## monoclinic NbTaGa<sub>2</sub>O<sub>8</sub> (space group Cm)
DFT-PBEsol results
Voigt–Reuss–Hill shear modulus: 64.75 GPa
Young's modulus E in the Hill approximation: 173.9 GPa
highest zone-center phonon frequency of the computed cell: 918.2 cm⁻¹
energy of mixing ΔE<sub>mix</sub> (reference states: GaNbO<sub>4</sub> and GaTaO<sub>4</sub>, both in space group C2/m): 0.150 meV atom⁻¹
Poisson's ratio ν<sub>H</sub> in the Hill approximation: 0.343
longitudinal wave speed c<sub>L</sub> in a polycrystal: 6.715 km/s

## tetragonal InAg<sub>4</sub> (space group I4/m)
PET-OMAD-S (machine-learned potential) results
Voigt–Reuss–Hill shear modulus: 27.33 GPa
Young's modulus E in the Hill approximation: 74.82 GPa
elastic stiffness coefficient c<sub>11</sub>: 126.2 GPa
elastic stiffness coefficient c<sub>12</sub>: 75.27 GPa
elastic stiffness coefficient c<sub>13</sub>: 84.19 GPa
elastic stiffness coefficient c<sub>33</sub>: 116.9 GPa

## monoclinic SnCdMg<sub>2</sub>Te<sub>4</sub> (space group P2/m)
SevenNet-0 (machine-learned potential) results
Voigt–Reuss–Hill shear modulus: 19.07 GPa
Young's modulus E in the Hill approximation: 50.38 GPa
highest zone-center phonon frequency of the computed cell: 212.9 cm⁻¹
Poisson's ratio ν<sub>H</sub> in the Hill approximation: 0.321
longitudinal wave speed c<sub>L</sub> in a polycrystal: 3.573 km/s
S-wave velocity of the polycrystalline material: 1.835 km/s

## trigonal Si<sub>2</sub>GeSSe<sub>5</sub> (space group P3m1)
rVV10 results
Voigt–Reuss–Hill shear modulus: 21.08 GPa
Young's modulus E in the Hill approximation: 53.62 GPa
elastic stiffness coefficient c<sub>11</sub>: 126.6 GPa
elastic stiffness coefficient c<sub>12</sub>: 39.90 GPa
elastic stiffness coefficient c<sub>13</sub>: 15.50 GPa
elastic stiffness coefficient c<sub>33</sub>: 34.73 GPa

## orthorhombic ordered In<sub>0.4</sub>Ga<sub>0.6</sub>N (space group Imm2)
GFN1-xTB (tight binding) results
Voigt–Reuss–Hill shear modulus: 42.83 GPa
Young's modulus E in the Hill approximation: 110.8 GPa
Poisson's ratio ν<sub>H</sub> in the Hill approximation: 0.294
empirically predicted hardness H<sub>V</sub>: 6.468 GPa
longitudinal wave speed c<sub>L</sub> in a polycrystal: 5.008 km/s
S-wave velocity of the polycrystalline material: 2.705 km/s

## monoclinic HgCu<sub>2</sub>GeS<sub>3</sub>Te (space group Cm)
DFT-PBEsol results
Voigt–Reuss–Hill shear modulus: 25.54 GPa
Young's modulus E in the Hill approximation: 68.34 GPa
highest zone-center phonon frequency of the computed cell: 347.4 cm⁻¹
Poisson's ratio ν<sub>H</sub> in the Hill approximation: 0.338
longitudinal wave speed c<sub>L</sub> in a polycrystal: 4.150 km/s
S-wave velocity of the polycrystalline material: 2.054 km/s

## monoclinic GaTl<sub>3</sub>Sr<sub>2</sub>P<sub>4</sub> (space group Cm)
PET-MAD-S 1.6 (machine-learned potential) results
Voigt–Reuss–Hill shear modulus: 32.47 GPa
Young's modulus E in the Hill approximation: 80.30 GPa
highest zone-center phonon frequency of the computed cell: 291.3 cm⁻¹
energy of mixing ΔE<sub>mix</sub> (reference states: SrGa<sub>2</sub>P<sub>2</sub> and SrTl<sub>2</sub>P<sub>2</sub>, both in space group R-3m): 5.884 meV atom⁻¹
Poisson's ratio ν<sub>H</sub> in the Hill approximation: 0.237
longitudinal wave speed c<sub>L</sub> in a polycrystal: 3.912 km/s

## Cs3AsO4 (space group P63)
DFT-PBEsol results
Voigt–Reuss–Hill shear modulus: 2.45 GPa
Young's modulus E in the Hill approximation: 6.53 GPa
elastic stiffness coefficient c<sub>11</sub>: 7.12 GPa
elastic stiffness coefficient c<sub>12</sub>: 5.01 GPa
elastic stiffness coefficient c<sub>13</sub>: 6.66 GPa

## monoclinic ZrHfTl<sub>2</sub>S<sub>4</sub>Cl<sub>2</sub> (space group Pm)
HISS results
Voigt–Reuss–Hill shear modulus: 12.22 GPa
Young's modulus E in the Hill approximation: 32.34 GPa
highest zone-center phonon frequency of the computed cell: 343.5 cm⁻¹
energy of mixing ΔE<sub>mix</sub> (reference states: TlHfS<sub>2</sub>Cl and TlZrS<sub>2</sub>Cl, both in space group P21/m): 0.152 meV atom⁻¹
Poisson's ratio ν<sub>H</sub> in the Hill approximation: 0.323
longitudinal wave speed c<sub>L</sub> in a polycrystal: 2.940 km/s

## cubic Ga<sub>4</sub>Ir<sub>3</sub>Ru (space group Im-3m)
PET-OMAD-S (machine-learned potential) results
Voigt–Reuss–Hill shear modulus: 89.53 GPa
Young's modulus E in the Hill approximation: 236.3 GPa
highest zone-center phonon frequency of the computed cell: 241.2 cm⁻¹
energy of mixing ΔE<sub>mix</sub> (reference states: IrGa and RuGa, both in space group Pm-3m): -46.61 meV atom⁻¹
Poisson's ratio ν<sub>H</sub> in the Hill approximation: 0.319
longitudinal wave speed c<sub>L</sub> in a polycrystal: 4.809 km/s

## orthorhombic Al<sub>2</sub>CaS<sub>4</sub> (space group Cccm)
DFT-PBEsol results
Voigt–Reuss–Hill shear modulus: 26.40 GPa
Young's modulus E in the Hill approximation: 66.11 GPa
highest zone-center phonon frequency of the computed cell: 513.7 cm⁻¹
Poisson's ratio ν<sub>H</sub> in the Hill approximation: 0.252
longitudinal wave speed c<sub>L</sub> in a polycrystal: 5.659 km/s
S-wave velocity of the polycrystalline material: 3.257 km/s

## orthorhombic CuRh<sub>2</sub>V (space group Ama2)
PET-OMat-S (machine-learned potential) results
Voigt–Reuss–Hill shear modulus: 84.93 GPa
Young's modulus E in the Hill approximation: 225.1 GPa
Poisson's ratio ν<sub>H</sub> in the Hill approximation: 0.325
longitudinal wave speed c<sub>L</sub> in a polycrystal: 5.721 km/s
S-wave velocity of the polycrystalline material: 2.912 km/s
elastic-constant Debye temperature T<sub>D</sub>: 410.3 K

## tetragonal CuPdTiHf (space group P4mm)
PET-OMat-S (machine-learned potential) results
Voigt–Reuss–Hill shear modulus: 61.11 GPa
Young's modulus E in the Hill approximation: 159.0 GPa
elastic stiffness coefficient c<sub>11</sub>: 184.7 GPa
elastic stiffness coefficient c<sub>12</sub>: 110.3 GPa
elastic stiffness coefficient c<sub>13</sub>: 103.1 GPa
elastic stiffness coefficient c<sub>33</sub>: 195.2 GPa

## Mg3TiRh4 (space group P4/mmm)
MACE-MPA-0 (machine-learned potential) results
Voigt–Reuss–Hill shear modulus: 63.67 GPa
Young's modulus E in the Hill approximation: 164.9 GPa
elastic stiffness coefficient c<sub>11</sub>: 231.6 GPa
elastic stiffness coefficient c<sub>12</sub>: 84.62 GPa
elastic stiffness coefficient c<sub>13</sub>: 98.24 GPa
elastic stiffness coefficient c<sub>33</sub>: 185.4 GPa

## Ti2W (space group I4/mmm)
PET-OMAD-S (machine-learned potential) results
Voigt–Reuss–Hill shear modulus: 22.34 GPa
Young's modulus E in the Hill approximation: 63.48 GPa
elastic stiffness coefficient c<sub>11</sub>: 186.2 GPa
elastic stiffness coefficient c<sub>12</sub>: 123.1 GPa
elastic stiffness coefficient c<sub>13</sub>: 116.5 GPa
elastic stiffness coefficient c<sub>33</sub>: 139.4 GPa

## orthorhombic Bi<sub>2</sub>ZnCaBa (space group Cmc2<sub>1</sub>)
PET-OMAD-S+D3(BJ) (machine-learned potential) results
Voigt–Reuss–Hill shear modulus: 23.85 GPa
Young's modulus E in the Hill approximation: 59.35 GPa
Poisson's ratio ν<sub>H</sub> in the Hill approximation: 0.244
longitudinal wave speed c<sub>L</sub> in a polycrystal: 3.111 km/s
S-wave velocity of the polycrystalline material: 1.810 km/s
elastic-constant Debye temperature T<sub>D</sub>: 192.1 K